{"formula": "2H-GaAs", "case": "+2.4% isotropic strain within the (0001) plane", "xc": "GFN1-xTB (tight binding)", "lowest zone-centre optic mode frequency (negative when imaginary) [cm^-1]": 48.57}